{"compound": "CsCa(N3)3·H2O", "space_group": "#2", "system": "small hole polaron", "method": "DFT-r2SCAN", "trapping energy E_trap [eV]": 0.83, "trap level above the valence band edge [eV]": 2.01, "lattice deformation energy [eV]": 1.18, "hopping activation energy E_a [eV]": 0.38}
{"compound": "ZnInGaO4 (zinc indium gallium oxide)", "space_group": "#160", "system": "In_{Zn} defect", "method": "DFT-HSE06", "remark": "further charges may be stable", "(+1/0) charge transition level above the VBM [eV]": 3.00, "(+1/0) charge transition level below the CBM [eV]": 0.03}
{"compound": "ordered W0.5Mo0.5Se2", "space_group": "#187", "system": "Gd_{W} defect, optimal growth conditions for forming the defect", "method": "r²SCAN+rVV10 with HSE06 band edges", "remark": "further charges may be stable", "E_f(q = -1, E_F = E_VBM) [eV]": 4.14}
{"compound": "ErCo2Si2 (erbium cobalt silicide)", "space_group": "#139", "system": "(001) slab, terminated by Er over Si", "method": "DFT-r2SCAN", "work function [eV]": 2.96}
{"compound": "InGaS3", "space_group": "Cmc21", "system": "Tb on In's site, in the growth that favours it most", "method": "r²SCAN+rVV10 with HSE06 band edges", "E_f(q = +2, E_F = E_VBM) [eV]": 0.37, "E_f(q = +1, E_F = E_VBM) [eV]": 0.32, "E_f(q = 0, E_F = E_VBM) [eV]": 0.47, "E_f(q = -1, E_F = E_VBM) [eV]": 3.67}
{"compound": "Sr3Al3Ge2SbO14", "space_group": "P321", "system": "Mn on Sb's site", "method": "r²SCAN with HSE06 band edges", "remark": "further charges may be stable", "emission FWHM at 300 K for electron capture in charge state 0 [eV]": 0.59}
{"compound": "sillimanite (Al2SiO5)", "space_group": "#62", "system": "F_{O} defect, direct coordinates 0.0 0.25 0.52, Wyckoff symbol 4c", "method": "r²SCAN with HSE06 band edges", "zero-phonon line (ZPL) for hole capture at q = -1 [eV]": 4.87, "reorganization energy for hole capture by the q = -1 defect [eV]": 1.74, "mean energy of the phonons coupled to hole capture by a centre of charge -1 [meV]": 68, "lower bound on the Huang–Rhys factor S for hole capture in charge state -1": 25.6, "classical NMP hole-capture barrier (initial charge state -1) [eV]": 1.41, "vertical emission energy for radiative hole capture by the -1 state [eV]": 3.13}
{"compound": "(20-1)-oriented Ba2Bi2O2S3 surface", "space_group": "#12", "system": "terminated by S over Bi", "method": "r²SCAN+rVV10", "γ_surf [J/m²]": 0.49}
{"compound": "Hg2Cd2ZnTe5", "space_group": "I-4m2", "system": "(100) surface, ending in Hg2Cd2ZnTe5 over Hg2Cd2ZnTe5, from the bulk band edges", "method": "r²SCAN+rVV10", "VBM depth below vacuum [eV]": 5.22}
{"compound": "(100)-oriented n = 3 Ruddlesden-Popper Ca4Ti3O10 surface", "system": "terminated by 3 O over 2 O, from the bulk band edges", "method": "DFT-HSE06", "electron affinity (EA) [eV]": 3.12}
{"compound": "(111)-oriented Hg2GeO4 surface", "space_group": "#70", "system": "terminated by Hg over O, from the bulk band edges", "method": "DFT-HSE06", "VBM depth below vacuum [eV]": 7.67}
{"compound": "HfCuSi (hafnium copper silicide)", "space_group": "#62", "system": "(001) slab, terminated by Cu over Si", "method": "DFT-r2SCAN", "mean of the two principal surface stresses (tension positive) [N/m]": 1.9}
{"compound": "Sr5In2Bi6 intermetallic", "space_group": "#55", "system": "(120) slab, terminated by a half layer of Sr over SrBi", "method": "r²SCAN+rVV10", "mean of the two principal surface stresses (tension positive) [N/m]": 0.3}
{"compound": "ordered Hg0.75Cd0.25S", "space_group": "#121", "system": "S_{Hg} defect, Wyckoff 2a (0, 0, 0), at the chemical potential limit that most favors the defect", "method": "r²SCAN+rVV10 with HSE06 band edges", "remark": "further charges may be stable", "ΔH_f (E_F = E_VBM + E_g/2) [eV]": 1.47}
{"compound": "stannite Cu2ZnSiTe4", "space_group": "#121", "method": "r²SCAN+rVV10", "V/N [Å³/atom]": 26.2}
{"compound": "ordered PbZr0.5Ti0.5O3", "space_group": "#160", "system": "Ta_{Pb} defect, position 3a, x/a = 0, y/b = 0, z/c = 0", "method": "DD-RSH-CAM", "remark": "further charges may be stable", "zero-phonon line (ZPL) for hole capture at q = +2 [eV]": 2.82, "reorganization energy for hole capture by the q = +2 defect [eV]": 1.23, "mean energy of the phonons coupled to hole capture by a centre of charge +2 [meV]": 71, "classical NMP hole-capture barrier (initial charge state +2) [eV]": 0.51, "vertical emission energy for radiative hole capture by the +2 state [eV]": 1.59, "emission FWHM at 300 K for hole capture in charge state +2 [eV]": 0.74}